First-principles data

gaseous IrMeCl3⁻, singlet, anion of: trichloro(methyl)iridium by ωB97X-D3(BJ) (remark: a ground state's spin is unsure) => max. bond angle Cl-Ir-Cl 168 degrees